O13Sr2Ti6 (No. 12), (100) face, a half-occupied layer of O termination above Sr by r²SCAN+U => E_surf 0.89 J/m^2
CdSn2As2 (R-3m), (01-12) surface, ending in Sn over As by r²SCAN+rVV10 => E_surf 0.62 J/m^2
perovskite O3RuY, (100) face, 2 O termination above Y by r2SCAN meta-GGA => E_surf 1.54 J/m^2
La2NiO6Sc (No. 14), (010) face, O termination above O and La2NiScO2 by r²SCAN+U => E_surf 1.29 J/m^2
C17H9Cl2NO3Pb (No. 2), (11-1) face, H (out of C2HCl) termination above C, 2 H, 2 C, 2 C, OH, C2Cl (out of C2HCl) and Cl by r²SCAN+rVV10 => E_surf 0.16 J/m^2
Ho6Co2Al (Immm), (011) surface, ending in half a plane of Al over Ho by r2SCAN meta-GGA => E_surf 1.24 J/m^2
antiperovskite Fe3RhN (Pm-3m), (111) surface, ending in half a plane of N over Fe3Rh by r2SCAN meta-GGA => E_surf 2.09 J/m^2
Ca4O6Pt (No. 167), (01-12) face, a half-occupied layer of O termination above a half-occupied layer of PtO and Ca by r2SCAN meta-GGA => E_surf 1.81 J/m^2
CdSb2 (I4122), (110) surface, ending in half a plane of Cd over 2 Sb by r²SCAN+rVV10 => E_surf 0.52 J/m^2
AlCa2Pt2 (No. 15), (110) face, Ca termination above Pt by r2SCAN meta-GGA => E_surf 1.03 J/m^2
B2RuTb (No. 62), (100) face, Ru termination above 2 B by r2SCAN meta-GGA => E_surf 2.23 J/m^2
BaAl4O7 (Pnma), (100) surface, ending in 2 O over BaAl2O by r2SCAN meta-GGA => E_surf 1.41 J/m^2
ordered Ba0.25Sr0.75O (No. 65), (201) face, BaSr3O4 termination above BaSr3O4 by r2SCAN meta-GGA => E_surf 0.52 J/m^2
KNpO8S2 (No. 2), (010) face, O termination above O and K by r2SCAN meta-GGA => E_surf 0.25 J/m^2
tetragonal Ge2O7Y2, (100) face, O (out of YGeO2) termination above a half-occupied layer of O, a half-occupied layer of O, YGeO (out of YGeO2) and Y by r2SCAN meta-GGA => E_surf 1.44 J/m^2
Mn2PtS6 (No. 12), (20-1) face, 3 S termination above Mn2Pt by r²SCAN+rVV10 => E_surf 0.17 J/m^2